Computed values

ZrNF [P21/c] / DFT-r2SCAN / r2SCAN high-frequency relative permittivity 5.59
Gd2HgO4 [C2/m] / DFT-r2SCAN (remark: the magnetic order is undecided) / net magnetization 0.00 μB per atom
Ta2Ru6B [Fm-3m, No. 225] / Eliashberg theory (on r²SCAN's linear response, with PBEsol's spin-orbit correction) / λep⟨(ħω)²⟩ 308 meV² / logarithmic average phonon frequency ω_log in r2SCAN, including any spin-orbit correction 20.9 meV
ZrSe5 [Cmcm, No. 63] / HSE06 with spin-orbit coupling / HSE06+SOC band gap 0.13 eV / topological gap (HSE06) 0.00 eV
Ba2UO5 [C2/c, No. 15], (110) surface plane / DFT-r2SCAN / surface formation energy 0.70 J m⁻²
α-cesium monoantimonide / phonons at Γ and the response to a field (r²SCAN) / ε_static as supplied to AMSET 10.4 / effective polar-optical-phonon (POP) energy 8 meV
TiV2O4 [Imma, No. 74], temperature: 300, grain: 50 / Boltzmann equation in the hybrid HSE06 / mean relative phonon linewidth at 300 K (BTE, HSE06) 2.21 % / proportion of lattice thermal conductivity due to interband phonon tunnelling at 300 K (Boltzmann transport, HSE06) 3.85 %
full-Heusler MgPd2Sb / DFT-r2SCAN / cell volume per atom 17.1 Å³ per atom
ordered Cd0.8Zn0.2Te [R3m, No. 160] / derived from AMSET without the carriers' screening of phonons (r²SCAN's bands fitted to HSE06's, with spin-orbit coupling), and from the phonons' Boltzmann equation (r²SCAN+rVV10) / peak p-type ZT at 600 K with the lattice thermal conductivity scaled from 300 K 0.277
chalcopyrite silver indium telluride / r²SCAN+rVV10 / shear modulus 14 GPa / Young's modulus of elasticity 37 GPa
CaScTl [P63/mmc, No. 194] / DFT-r2SCAN / net magnetization 0.00 μB per atom
Zn2Al2S5 [C2, No. 5], temperature: 300, grain: 20 / Boltzmann equation in PET-MAD, on a structure that the potential relaxed and DFT didn't / mean lattice thermal conductivity κL at 300 K (BTE, machine learning potential) 8.54 W/mK / highest principal lattice thermal conductivity at 300 K from the Peierls–Boltzmann equation with a machine-learned force field 9.79 W/mK / smallest principal value of the MLIP-based BTE lattice thermal conductivity tensor at 300 K 7.89 W/mK / κL anisotropy (max/min) at 300 K from the phonon BTE with an ML potential 1.24 / isotropic average of κl at 300 K in the absence of isotopic disorder (MLFF-based Boltzmann transport calculation) 8.69 W/mK / mean ratio of phonon linewidth to phonon frequency at 300 K from the Boltzmann equation with MLIP force constants 1.24 %
SnTe3 [P21/m, No. 11], (012) surface plane / r²SCAN+rVV10 / surface formation energy 0.35 J m⁻²
hexagonal pentatitanium trisilicide, (10-12) surface plane / DFT-r2SCAN / electron work function 4.08 eV [lab value: Ti5Si3 (P63/mcm): work function 3.71 eV]
α-lithium amide [I-4, No. 82] / r²SCAN+D4 / ΔEf -0.58 eV/atom [lab value: formation enthalpy -179.5 kJ/mol (single crystal, 298 K)]
Mg2ZnS3 [Cmc21, No. 36], (110) surface plane / r²SCAN+rVV10 / surface formation energy 0.67 J m⁻²
CdGaSbTe [R3m, No. 160], (11-20) surface plane / DFT-r2SCAN / ionization energy 5.10 eV
WTc2Si [Fm-3m, No. 225] / the Boltzmann equation for a metal (on r²SCAN's electron-phonon coupling, with PBEsol's spin-orbit correction) / electron λ_mfp(300 K) 9.9 nm / resistivity due to electron-phonon scattering at 300 K 25.66 μΩ·cm / ρ(300 K) for 8 nm × 8 nm wire (r2SCAN, SOC-corrected where applicable) 52.2 μΩ·cm / electron Drude lifetime τD at T = 300 K from r2SCAN, with spin–orbit correction if any 15.3 fs / resistivity along the most resistive direction divided by that along the least resistive (r²SCAN, any spin-orbit correction included) 1.00 / minimum over directions of the phonon-limited resistivity ρ at 300 K (r2SCAN, with SOC correction if any) 25.66 μΩ·cm
Gd2Fe17C3 [R-3m], (10-11) surface / DFT-r2SCAN / surface formation energy 2.32 J m⁻²
Rh3Al2B2 [Cmmm, No. 65] / r²SCAN, with independent particles / film extinction coefficient at 365 nm 1.55 / thin-film refractive index (n) at λ = 365 nm 2.54
ordered MgTe0.25Se0.5S0.25 [Pmn21, No. 31] / DFT-r2SCAN / shear modulus 17 GPa / Young's modulus of elasticity 45 GPa
ordered HfGe0.25Si0.75 [P21/m, No. 11] / DFT-r2SCAN / lowest linear thermal expansion coefficient in any direction at 300 K (r2SCAN) 6.5 10⁻⁶/K / largest principal thermal expansion coefficient at 300 K calculated with r2SCAN 8.9 10⁻⁶/K
AgIn2PSe2 [I-4m2, No. 119] / G0W0 with spin-orbit coupling / calculated energy band gap 0.77 eV
Ge2MoO5 [P21/c] / DFT-r2SCAN / ΔEf -1.64 eV/atom
PdCu5Al2 [P-4m2] / DFT-r2SCAN / ΔEf -0.30 eV/atom
BaPd2Sn [Pmmn, No. 59] / r²SCAN, for the best-conducting or the mean polarisation (remark: above a zero of ε1 at 3.24 eV that is too damped to count) / lowest plasmon resonance energy (max-conductivity or avg. polarization) 9.47 eV
TiNb2C2 [C2/c, No. 15] / linear response in r²SCAN / electron-phonon coupling constant λ 0.71
YScSe3 [Pnma, No. 62], temperature: 300 / Boltzmann equation in r²SCAN+rVV10 / directionally averaged lattice thermal conductivity κL at 300 K from the r2SCAN phonon BTE 1.85 W/mK / smallest eigenvalue of the κL tensor at 300 K (r2SCAN-BTE) 1.72 W/mK / max-to-min anisotropy ratio of the phonon thermal conductivity at 300 K from r²SCAN BTE calculations 1.23 / ⟨Γ/ω⟩ (phonon BTE, r2SCAN, 300 K) 2.10 % / wave-like tunneling fraction of the lattice thermal conductivity at 300 K from the Boltzmann transport equation with r2SCAN 15.39 %
HoPtGe [Pnma, No. 62] / linear response in PBEsol / electron-phonon coupling constant λ 0.48
Sr3Ga2As4 [C2/c, No. 15] / an optimally tuned hybrid (PBE-based) / optimally tuned αSR 24.6 % / spread of the Wannier function used for tuning 3.48 Å²
CaZn2As2 [P-3m1, No. 164], carriers: electrons / DFT-HSE06 / min[E_CB2(k) − E_CB1(k)] for k near the CBM (HSE06, up to 5 eV) 0.53 eV
Sc3MgAu4 [R-3m, No. 166] / derived from Eliashberg theory (on r²SCAN's linear response, with PBEsol's spin-orbit correction) / depairing current density Jd of the defect-free crystal 6.8 MA/cm²